crystal  space group  method  result
Sr4SbTe3  Pm-3m  AM05  density of states within about 0.4 eV of the Fermi level 0.518 states/eV per atom
NbRu3Ge2  P4/mmm  MACE-MPA-0 (machine-learned potential)  lowest optical phonon at the zone centre (negative if imaginary) 69.73 cm⁻¹